Computed values

HSE predicts that Ba₂MnRuO₆ [R3̄m] (remark: the magnetic order is undecided) has a net magnetic moment of 0.10 μB/atom.
r2SCAN+rVV10 gives NdCu₄Ag [F4̄3m] (remark: 4f moments left out) a net magnetic moment of 0.00 μB/atom.
HSE predicts that La₂₄Al₇VO₄₈ [Cm] (remark: the magnetic order is undecided) has a net magnetic moment of 0.03 μB/atom.
r2SCAN+U predicts that lead nickel vanadate [I4₁cd] has a net magnetic moment of 0.00 μB/atom.
r2SCAN+U+rVV10 predicts that CuNi3O4 [Cmmm] (remark: the magnetic order is undecided) has a net magnetic moment of 0.00 μB/atom.
r2SCANh predicts that chalcopyrite copper indium telluride has a net magnetic moment of 0.00 μB/atom.
r²SCAN predicts that Fe6CoSi [P4/mmm] has a net magnetic moment of 2.12 μB/atom.
r2SCAN+U predicts that Na₁₂Co₄(TeO₄)(CO₃)₄(PO₄)₃ [P1] (remark: the magnetic order is undecided) has a net magnetic moment of 0.02 μB/atom.
vdW-DF3-opt2 predicts that Bi4Te3S3 [R3m] has a net magnetic moment of 0.00 μB/atom.
HSE gives Cu3TaTe4 [P-43m] a net magnetic moment of 0.00 μB/atom.
r2SCAN+rVV10 gives Cd₂₄Be₇SnSe₃₂ [P4̄3m] a net magnetic moment of 0.00 μB/atom.
r²SCAN predicts that PbSn₃ [P4̄m2] has a net magnetic moment of 0.00 μB/atom.